orthorhombic Sc5SbBi4 (Immm) by optB86b-vdW -> average DOS within approximately ±0.2 eV of the Fermi level 0.198 states/eV per atom
monoclinic CdSnSiO5 (C2/c), -2.4% [001] uniaxial strain by HSE -> calculated band gap 4.27 eV